DFT results

formula, case, method, remark, E_seg relative to a substitutional site in bulk Cu (negative if bound) [eV]
Te at the Σ9 (221)[1-10] symmetric tilt grain boundary in fcc Cu, "substituting for Cu 1.6 Å from the boundary plane, one solute atom per 0.77 nm²", DFT (r2SCAN), this method missed its lab check, -0.49